Computed values

a-HfO$_{2}$ with a surface OH coverage of 6.7 per nm², reaction [C4H9S]* + Y(MeCp)3 → MeCp* + [C4H9S]Y(MeCp)2 (Y(MeCp)3 = tris(methylcyclopentadienyl)yttrium) at a full inhibitor layer of butanethiol (bound by BuSH + OH* → C4H9S* + H2O; 3.3 per nm²), less one molecule per cell,, 1.19 nm² cell, gas at 10 Pa
functional: transition-state theory on optB88-vdW//r²SCAN+rVV10
remark: not checked against measurements; from a constrained structure, not a true saddle; one patch of a glass that a learned potential made; the constraint may raise the top; the products lie above the transition state; with estimated vibrations
log10 of the forward rate constant from the adsorbed state (s⁻¹) at 250 °C: -9.3